{"compound": "IGZO (InGaZnO4)", "space_group": "P2/m, monoclinic", "system": "complex formed by In-site Hf and a Ga vacancy defect (Hf_In–Vac_Ga), an ordered alloy", "method": "HSE", "remark": "Hf_In–v_Ga(+3) can rearrange into a lower defect; the host may rearrange around Hf_In–v_Ga(+3); Hf_In–v_Ga can rearrange into a lower defect; another spin is within 0.1 eV", "net spin moment (charge +3) [μB]": 3}
{"compound": "alpha-quartz germanium oxide", "space_group": "P3121, trigonal", "system": "Ge-site Hf (Hf_Ge)", "method": "HSE", "net spin moment (charge +1) [μB]": 1, "net spin moment (charge 0) [μB]": 0}
{"compound": "monoclinic HfO2", "space_group": "P21/c", "system": "Sc on Hf's site next to interstitial F", "method": "HSE", "remark": "Sc_Hf–F_i(0) can rearrange into a lower defect; the host may rearrange around Sc_Hf–F_i(0); Sc_Hf–F_i can rearrange into a lower defect", "net spin moment (charge 0) [μB]": 0}
{"compound": "CaF2", "space_group": "Fm-3m", "system": "Na on Ca's site next to a vacancy of Ca", "method": "HSE", "remark": "Na_Ca–v_Ca(-3) may not be converged", "net spin moment (charge -3) [μB]": 0}
{"compound": "rhombohedral lanthanum aluminum oxide", "space_group": "R-3c, rhombohedral", "system": "complex formed by La-site Sr and H at an interstitial site (Sr_La–H_i)", "method": "HSE", "net spin moment (charge +1) [μB]": 1, "net spin moment (charge 0) [μB]": 0, "net spin moment (charge -2) [μB]": 0}
{"compound": "bixbyite indium sesquioxide", "system": "complex formed by In-site Al and O-site C (Al_In–C_O)", "method": "HSE", "net spin moment (charge +4) [μB]": 0, "net spin moment (charge +2) [μB]": 0}
{"compound": "wurtzite gallium(III) nitride", "system": "complex formed by N-site As and Ga-site Cd (As_N–Cd_Ga)", "method": "HSE", "remark": "As_N–Cd_Ga(+3) can rearrange into a lower defect; As_N–Cd_Ga can rearrange into a lower defect", "net spin moment (charge +3) [μB]": 0}
{"compound": "beta-gallia", "space_group": "C2/m, monoclinic", "system": "complex formed by Ga-site Be and O-site N (Be_Ga–N_O)", "method": "HSE", "remark": "Be_Ga–N_O(+1) is lower with its parts further apart", "net spin moment (charge +1) [μB]": 1}
{"compound": "monoclinic zirconium oxide", "space_group": "P21/c, monoclinic", "system": "complex formed by O-site Cl and a Zr vacancy defect (Cl_O–Vac_Zr)", "method": "HSE", "remark": "Cl_O–v_Zr can rearrange into a lower defect", "net spin moment (charge -1) [μB]": 0, "net spin moment (charge -3) [μB]": 0}
{"compound": "zincblende gallium(III) arsenide", "space_group": "F-43m, cubic", "system": "complex formed by a Ga-on-As antisite and Li at an interstitial site (Ga_As–Li_i)", "method": "HSE", "net spin moment (charge 0) [μB]": 1, "net spin moment (charge -1) [μB]": 0}
{"compound": "anatase titania", "space_group": "I41/amd, tetragonal", "system": "complex formed by Ti-site Al and Ti-site Nb (Al_Ti–Nb_Ti)", "method": "HSE", "net spin moment (charge +1) [μB]": 1, "net spin moment (charge 0) [μB]": 0}
{"compound": "diamond-cubic germanium", "space_group": "Fd-3m, cubic", "system": "complex formed by Ga on a lattice site and S on a lattice site (Ga_Ge–S_Ge)", "method": "HSE", "net spin moment (charge +1) [μB]": 0, "net spin moment (charge 0) [μB]": 1, "net spin moment (charge -1) [μB]": 0}
{"compound": "h-boron nitride", "space_group": "P63/mmc, hexagonal", "system": "complex formed by B-site Mg and a N-on-B antisite (Mg_B–N_B)", "method": "HSE", "net spin moment (charge +2) [μB]": 1, "net spin moment (charge +1) [μB]": 0, "net spin moment (charge 0) [μB]": 1, "net spin moment (charge -1) [μB]": 0}
{"compound": "HZO (HfZrO4)", "space_group": "Pc, monoclinic", "system": "Hf-site W (W_Hf), an ordered alloy", "method": "HSE", "remark": "some electrons of W_Hf(-4) may be the host's own", "net spin moment (charge -4) [μB]": 0}
{"compound": "4H-SiC", "space_group": "P63mc", "system": "Sc on Si's site next to interstitial F", "method": "HSE", "net spin moment (charge +1) [μB]": 1, "net spin moment (charge 0) [μB]": 0, "net spin moment (charge -2) [μB]": 0}
{"compound": "cubic Sc2O3", "space_group": "Ia-3", "system": "F on O's site next to a vacancy of Sc", "method": "HSE", "remark": "the host may rearrange around F_O–v_Sc(+1)", "net spin moment (charge +1) [μB]": 1}
{"compound": "beta-silicon nitride", "system": "Si-site Zr (Zr_Si)", "method": "HSE", "remark": "some electrons of Zr_Si(-2) may be the host's own", "net spin moment (charge -2) [μB]": 0}
{"compound": "B4 zinc(II) oxide", "system": "Zn vacancy defect (Vac_Zn)", "method": "HSE", "net spin moment (charge +1) [μB]": 3, "net spin moment (charge 0) [μB]": 2, "net spin moment (charge -1) [μB]": 1, "net spin moment (charge -2) [μB]": 0}
{"compound": "diamond cubic Si", "space_group": "Fd-3m", "system": "Al on Si's site next to As on Si's site", "method": "HSE", "net spin moment (charge 0) [μB]": 0}
{"compound": "sapphire (aluminium oxide)", "system": "complex formed by Al-site Ga and interstitial O (Ga_Al–O_i)", "method": "HSE", "net spin moment (charge +1) [μB]": 1, "net spin moment (charge 0) [μB]": 0, "net spin moment (charge -2) [μB]": 0}
{"compound": "dicopper oxide (Cu2O)", "space_group": "Pn-3m, cubic", "system": "complex formed by O-site Cl and Cu-site Zn (Cl_O–Zn_Cu)", "method": "HSE", "net spin moment (charge +1) [μB]": 1, "net spin moment (charge 0) [μB]": 0}
{"compound": "CuAu-type InGaAs2", "system": "Ga vacancy defect (Vac_Ga), an ordered alloy", "method": "HSE", "remark": "v_Ga can rearrange into a lower defect; another spin is within 0.1 eV", "net spin moment (charge -1) [μB]": 0}
{"compound": "alpha-quartz SiO2", "space_group": "P3221", "system": "C on Si's site next to N on O's site", "method": "HSE", "net spin moment (charge 0) [μB]": 1, "net spin moment (charge -1) [μB]": 0}
{"compound": "wurtzite aluminum nitride", "system": "complex formed by Al-site Y and Al-site Zr (Y_Al–Zr_Al)", "method": "HSE", "net spin moment (charge +1) [μB]": 0, "net spin moment (charge 0) [μB]": 1, "net spin moment (charge -1) [μB]": 2}